Calculated properties

Calculations on W₃NbS₈ (C2/m) with rVV10 yield a DOS near EF (about ±0.4 eV) of 0.444 states/eV per atom, a polycrystalline shear modulus in the Voigt-Reuss-Hill approximation of 30.91 GPa, a Hill-averaged Young's modulus of 76.89 GPa, a highest zone-center phonon frequency of the computed cell of 375.1 cm⁻¹ and a Poisson's ratio (Hill) of 0.244.